Calculated properties

formula  space group  functional  work function φ [eV]
(001) tetragonal TeZr3 surface  #82  r²SCAN  3.23